Calculated properties

Crystal  Case  Theory  Remark  Result
gaseous COBr  name: bromooxocarbon  binary-encounter-Bethe (BEB) theory on G0W0 levels//ωB97X-D3(BJ)  not checked against measurements  electron-impact total ionization cross section (TICS) at 12 eV 0.231 Å²; electron-impact total ionization cross section (TICS) at 15 eV 1.12 Å²; electron-impact total ionization cross section (TICS) at 20 eV 2.64 Å²; electron-impact total ionization cross section (TICS) at 30 eV 4.91 Å²; electron-impact total ionization cross section (TICS) at 50 eV 6.73 Å²; electron-impact total ionization cross section (TICS) at 70 eV 7.11 Å²
amorphous In-Zn oxide (In:Zn = 2:1)  O atom (bonded to 3 In and 1 Zn; 3.35 Å from the defect) at interstitial H (charge +1; as a hydroxyl; nearest metals Zn at 2.4 Å, In at 2.6 Å, In at 2.8 Å, In at 2.9 Å and In at 3.0 Å)  r²SCAN  not checked against measurements; a learned potential made the glass; the structure isn't a minimum in HSE06; without the cell's charged background, about 0.2 eV higher per unit of positive charge; with the core hole its sign may differ  initial-state contribution to the O 1s binding energy shift from the average over O atoms in the defect-free film -0.34 eV; initial-state chemical shift of the O 1s XPS binding energy from the same atom's defect-free value 0.05 eV